Computed values

Within r²SCAN+rVV10, a shorted Hf0.5Zr0.5O2 FeCAP (Pca21 phase, (001) orientation) with RuAl(110) on both sides (8 cation planes thick, ordered alloy, CsCl-type RuAl strained to fit the film, abrupt single-domain model, polarization counted from cubic fluorite, with 1 O removed for each outermost cation at its top interface, polarized toward the top interface) (remark: not checked against measurements) is found to have a normalized out-of-plane polarization P/P_bulk in the middle of the film of 78 %.

(001)-oriented polar orthorhombic Hf0.5Zr0.5O2 (space group Pca2_1) between short-circuited (111)-oriented vanadium electrodes (MFM stack with abrupt interfaces, single-domain ordered-alloy FE of 8 cation layers, BCC vanadium strained to the FE lattice, P counted from nonpolar cubic fluorite) was studied in r²SCAN+rVV10 (remark: not checked against measurements; an electrode reconstructed), where its normalized out-of-plane polarization P/P_bulk in the middle of the film equals 104 %.